First-principles data

[r2SCAN+rVV10] Ba2Pb [Pnma]: electron DOS mass = 0.38 m_0, minimum directional electron effective mass = 0.17 m_0, maximum directional electron effective mass = 0.72 m_0, interband spacing to the next-higher band at the electron band edge = 0.36 eV, hole density-of-states effective mass = 0.66 m_0, hole effective mass in the lightest direction = 0.22 m_0
[r2SCAN+rVV10] Ca2SnAsBr5 [P3m1]: electron DOS mass = 0.37 m_0, minimum directional electron effective mass = 0.11 m_0, interband spacing to the next-higher band at the electron band edge = 2.50 eV, hole density-of-states effective mass = 1.67 m_0, hole effective mass in the lightest direction = 0.51 m_0, VB1–VB2 splitting at the VBM = 0.00 eV
[r2SCAN+rVV10] CaNH [R3m]: electron DOS mass = 1.17 m_0, minimum directional electron effective mass = 0.43 m_0, maximum directional electron effective mass = 0.52 m_0, interband spacing to the next-higher band at the electron band edge = 4.59 eV, hole density-of-states effective mass = 1.32 m_0, hole effective mass in the lightest direction = 0.78 m_0
[r2SCAN] KCrSe2 [R-3m]: electron DOS mass = 1.08 m_0, minimum directional electron effective mass = 0.43 m_0, maximum directional electron effective mass = 0.87 m_0, interband spacing to the next-higher band at the electron band edge = 0.96 eV, hole density-of-states effective mass = 2.11 m_0, hole effective mass in the lightest direction = 1.32 m_0
[r2SCAN+rVV10] CaIn2P2 [P63/mmc]: electron DOS mass = 0.61 m_0, minimum directional electron effective mass = 0.24 m_0, maximum directional electron effective mass = 0.35 m_0, interband spacing to the next-higher band at the electron band edge = 0.27 eV, hole density-of-states effective mass = 0.39 m_0, hole effective mass in the lightest direction = 0.09 m_0
[r2SCAN+rVV10] ZrTiSe2S4 [Pm]: electron DOS mass = 0.99 m_0, minimum directional electron effective mass = 0.10 m_0, maximum directional electron effective mass = 10.65 m_0, interband spacing to the next-higher band at the electron band edge = 0.44 eV, hole density-of-states effective mass = 3.03 m_0, hole effective mass in the lightest direction = 0.52 m_0
[r2SCAN+rVV10] NaAlSnS4 [I-4]: electron DOS mass = 0.50 m_0, minimum directional electron effective mass = 0.51 m_0, maximum directional electron effective mass = 0.57 m_0, interband spacing to the next-higher band at the electron band edge = 1.46 eV, hole density-of-states effective mass = 11.13 m_0, hole effective mass in the lightest direction = 3.62 m_0
[r2SCAN] CaCd2TeO6 [P21/c]: electron DOS mass = 0.30 m_0, minimum directional electron effective mass = 0.30 m_0, maximum directional electron effective mass = 0.31 m_0, interband spacing to the next-higher band at the electron band edge = 2.14 eV, hole density-of-states effective mass = 17.20 m_0, hole effective mass in the lightest direction = 6.44 m_0
[r2SCAN+rVV10] MgZn(OH)4 [P-3m1]: electron DOS mass = 0.42 m_0, minimum directional electron effective mass = 0.38 m_0, maximum directional electron effective mass = 0.53 m_0, interband spacing to the next-higher band at the electron band edge = 2.26 eV, hole density-of-states effective mass = 12.47 m_0, hole effective mass in the lightest direction = 2.17 m_0
[r2SCAN] YOBr [R-3m]: electron DOS mass = 3.70 m_0, minimum directional electron effective mass = 0.83 m_0, interband spacing to the next-higher band at the electron band edge = 1.50 eV, hole density-of-states effective mass = 4.16 m_0, hole effective mass in the lightest direction = 1.54 m_0, effective hole mass m_h* along the direction of largest mass = 6.90 m_0
[r2SCAN+rVV10] Y2CBr2 [P-3m1]: electron DOS mass = 1.63 m_0, minimum directional electron effective mass = 0.38 m_0, maximum directional electron effective mass = 2.49 m_0, interband spacing to the next-higher band at the electron band edge = 3.42 eV, hole density-of-states effective mass = 5.56 m_0, hole effective mass in the lightest direction = 1.42 m_0
[r2SCAN+rVV10] Si3AsP2Cl3 [P31m]: electron DOS mass = 2.15 m_0, minimum directional electron effective mass = 0.23 m_0, maximum directional electron effective mass = 2.70 m_0, interband spacing to the next-higher band at the electron band edge = 0.97 eV, hole density-of-states effective mass = 1.48 m_0, hole effective mass in the lightest direction = 0.85 m_0
[r2SCAN+rVV10] Ga2OSe2 [P-3m1]: electron DOS mass = 0.19 m_0, minimum directional electron effective mass = 0.14 m_0, maximum directional electron effective mass = 0.36 m_0, interband spacing to the next-higher band at the electron band edge = 1.06 eV, hole density-of-states effective mass = 2.04 m_0, hole effective mass in the lightest direction = 0.57 m_0
[r2SCAN+rVV10] Ca2SBr2 [R-3m]: electron DOS mass = 4.04 m_0, minimum directional electron effective mass = 0.58 m_0, interband spacing to the next-higher band at the electron band edge = 1.94 eV, hole density-of-states effective mass = 1.43 m_0, hole effective mass in the lightest direction = 0.64 m_0, effective hole mass m_h* along the direction of largest mass = 2.12 m_0
[r2SCAN+D4] CuSiSe2Br [Pmn21]: electron DOS mass = 2.11 m_0, minimum energy separation to the next conduction band for states near the CBM = 0.00 eV, minimum directional electron effective mass = 0.14 m_0, maximum directional electron effective mass = 5.58 m_0, interband spacing to the next-higher band at the electron band edge = 0.15 eV, hole density-of-states effective mass = 1.35 m_0
[r2SCAN] Zn2VN3 [Cmc21]: electron DOS mass = 0.85 m_0, minimum directional electron effective mass = 0.69 m_0, maximum directional electron effective mass = 1.08 m_0, interband spacing to the next-higher band at the electron band edge = 0.61 eV, hole density-of-states effective mass = 2.13 m_0, hole effective mass in the lightest direction = 0.69 m_0
[r2SCAN+rVV10] Cs2MnTe2 [Ibam]: electron DOS mass = 1.10 m_0, minimum directional electron effective mass = 0.72 m_0, maximum directional electron effective mass = 1.81 m_0, interband spacing to the next-higher band at the electron band edge = 0.28 eV, hole density-of-states effective mass = 6.53 m_0, hole effective mass in the lightest direction = 2.87 m_0
[r2SCAN] AuCrS4 [P2/m]: electron DOS mass = 1.11 m_0, minimum directional electron effective mass = 0.28 m_0, maximum directional electron effective mass = 5.64 m_0, interband spacing to the next-higher band at the electron band edge = 0.30 eV, hole density-of-states effective mass = 0.57 m_0, hole effective mass in the lightest direction = 0.39 m_0
[r2SCAN+rVV10] BaAgP [P63/mmc]: electron DOS mass = 1.11 m_0, minimum directional electron effective mass = 0.43 m_0, maximum directional electron effective mass = 0.92 m_0, interband spacing to the next-higher band at the electron band edge = 0.13 eV, hole density-of-states effective mass = 0.43 m_0, hole effective mass in the lightest direction = 0.16 m_0
[r2SCAN] HgPSeS2 [P-1]: electron DOS mass = 0.71 m_0, minimum directional electron effective mass = 0.28 m_0, maximum directional electron effective mass = 1.72 m_0, interband spacing to the next-higher band at the electron band edge = 0.55 eV, hole density-of-states effective mass = 1.44 m_0, hole effective mass in the lightest direction = 0.34 m_0
[r2SCAN+rVV10] CaAgP [P63/mmc]: electron DOS mass = 1.653 m_0, minimum directional electron effective mass = 0.31 m_0, maximum directional electron effective mass = 2.121 m_0, interband spacing to the next-higher band at the electron band edge = 0.46 eV, hole density-of-states effective mass = 0.338 m_0, hole effective mass in the lightest direction = 0.121 m_0
[r2SCAN] TlTaF6 [R-3]: electron DOS mass = 14.10 m_0, minimum directional electron effective mass = 6.61 m_0, maximum directional electron effective mass = 12.28 m_0, interband spacing to the next-higher band at the electron band edge = 0.15 eV, hole density-of-states effective mass = 1.67 m_0, hole effective mass in the lightest direction = 1.77 m_0
[r2SCAN+rVV10] TaSeS3 [P-1]: electron DOS mass = 1.33 m_0, minimum directional electron effective mass = 0.28 m_0, maximum directional electron effective mass = 4.72 m_0, interband spacing to the next-higher band at the electron band edge = 0.55 eV, hole density-of-states effective mass = 1.45 m_0, hole effective mass in the lightest direction = 0.37 m_0
[r2SCAN+U] corundum-type Cr2O3: electron DOS mass = 9.23 m_0, minimum energy separation to the next conduction band for states near the CBM = 0.11 eV, minimum directional electron effective mass = 2.76 m_0, maximum directional electron effective mass = 3.08 m_0, interband spacing to the next-higher band at the electron band edge = 0.48 eV, hole density-of-states effective mass = 18.13 m_0